VO(PO₄) in P4/n, W atom occupying a vanadium lattice site; HSE (remark: further charges may be stable); (0/+1) charge transition level above the VBM 1.72 eV; donor ionization energy (0/+1) 1.39 eV